Calculated properties

formula & symmetry & method & remark & net spin moment [μB per atom] \\
\hline
CdSe2 & Pbca & r²SCANh & - & 0.00 \\
V6MoSe14 & Cm & r²SCAN+D4 & the magnetic order is undecided & 0.00 \\